{"compound": "nitrided SiO2/Si(001)", "system": "Si atom (bonded to 1 O at 1.68 Å and 3 Si at 2.32 to 2.36 Å; 1.2 Å into the Si from the interface) in a stack", "method": "HSE06 ΔSCF", "remark": "atoms' shifts narrowly missed their lab check; one small model of the interface; the frozen core made Si's shifts 12% too large in test molecules", "Si 2p chemical shift from the average binding energy in the bulk-like region of the elemental Si [eV]": 0.80}